Simulation summary

| Crystal | Space group | Method | Result | measured |
|---|---|---|---|---|
| CoP3 | Im-3 | r2SCAN0 | lattice constant a 7.647 Å | a = 7.707 Å (skutterudite, 298 K) |
| α-niobium(IV) oxide | - | vdW-DF3-opt2 | energy of formation -2.7 eV/atom | formation enthalpy -812 kJ/mol (298 K) |